Computed values

SbBN2 (R3) by LDA (remark: doubtful) → CBM effective mass 1.36 mₑ
K₂CuBiBr₆ (Fm-3m, #225) by r2SCAN+D3(BJ) → CBM effective mass 0.29 mₑ
Mg₃GaAlO₆ (R3m, #160), +1.5% [0001] uniaxial strain by PBE → CBM effective mass 0.33 mₑ
Pb₇S₆Se (C2/m, #12), -1% [001] uniaxial strain by mBJ → CBM effective mass 0.21 mₑ